Simulation summary

A sheet of Br6 Cu2 Sn1 was studied in GAM, where its theoretical largest E_g near the Fermi energy equals 2.590 eV and its theoretical energy of the lowest unoccupied state relative to the highest occupied state equals 0.572 eV.

Within HSE06 hybrid DFT, S substituting for O (site 2 of 3) in barium metasilicate (space group P212121, #19) (1 in 24) is found to have a theoretical largest E_g near the Fermi energy of 5.683 eV and a theoretical energy of the lowest unoccupied state relative to the highest occupied state of 5.683 eV.